Cd2TeSe [P3m1] by r2SCAN+rVV10 → crystallographic density Dx 5.70 g/cm³, decomposition energy (negative if stable) 21 meV/atom, atomisation energy per atom 2.57 eV/atom
Zr3Sn [I4/mmm] by r2SCAN meta-GGA → crystallographic density Dx 7.21 g/cm³, atomisation energy per atom 5.45 eV/atom, Fermi-level density of states 0.84 per eV per atom